Mo<sub>5</sub>Nb<sub>2</sub>Ta (I4/mmm) (ε<sub>biax</sub> = -1% in the (001) plane) was studied in rev-vdW-DF2, where its volume equals 16.3 Å³/atom.